Q: What does MACE-MPA-0 (machine-learned potential) give for HfTiTa2O8 (I4/mmm)?
A: The K_0 is 260 GPa.

Q: What does GGA-PBE give for the (11-20) surface plane of TaSiC2 (P6_3mc) (6.4 Å slab)?
A: The electron affinity (EA) is 4.1 eV.

Q: What does GGA-PBEsol give for a Sb atom occupying a Ge lattice site (Sb_{Ge}) (site 2 of 3) in Ge7Si (R3) (dopant: Sb, 14.3%)?
A: The a is 9.954 Å, the c is 6.029 Å, the doped-site bond distance d_avg, averaged over the 4 nearest neighbours is 2.697 Å and the volumetric strain based on volume per atom is 4.889 %.

Q: What does DFT-LDA give for As substituting for Si (site 1 of 2) in R8 Si (R-3) (1 in 32)?
A: The calculated energy separation between the highest filled and lowest empty states is 0.000 eV.

Task: estimate the r2SCAN+D3(BJ) result for the (11-20) surface of Ca2PI (R-3m) (17.2 Å film).
Answer: electron affinity (EA) 2.2 eV

Q: What does r²SCAN give for the (11-20) surface plane of In5P3As2 (R3m) (6.4 Å slab) (remark: doubtful: it includes the strain energy of another functional's geometry)?
A: The specific surface energy is 0.7 J m-2.

Task: estimate the r²SCAN result for the neutral P vacancy (V_{P}) in Cu3PSe4 (copper selenophosphate) (Pmn2_1) (supercell size: 32 atoms, reference: pure elements).
Answer: ΔE_f 2.0 eV

Q: What does PBE0 give for SnMgSe2 (R-3m)?
A: The calculated energy band gap is 1.6 eV.

Q: What does MACE-MPA-0 (machine-learned potential) give for GaAl2InO6 (Cm)?
A: The VRH shear modulus G is 53.99 GPa, the polycrystalline Young's modulus (Hill) is 144.4 GPa, the ω_max(Γ) of the simulation cell is 777.4 cm⁻¹, the alloy formation enthalpy from the Cm parent compounds GaAl3O6 and GaIn3O6 is 83.77 meV/atom, the ν_H is 0.337 and the longitudinal sound speed in the polycrystalline material is 6.588 km s⁻¹.

Task: estimate the GGA-PBE result for the (111) surface plane of bcc indium (15.1 Å slab).
Answer: work function φ 3.8 eV
Experiment gives In (tetragonal, In type, I4/mmm) a work function of 4.08 eV.

Q: What does r²SCAN give for the (0001) surface plane of hcp thallium (13.9 Å slab)?
A: The work function φ is 3.5 eV.
When Tl (P63/mmc) is measured, the work function is 3.8 eV (photoelectric).

Q: What does GGA-PBE give for a Li atom occupying a Zn lattice site (Li_{Zn}) in ScZnAlO4 (R3m) (-3% biaxial strain in the (0001) plane (indexed on the ordered cell), 1 in 4) (remark: doubtful)?
A: The net spin magnetisation per cell is 0.968 μ_B and the maximum atom-resolved spin moment is 0.141 μ_B.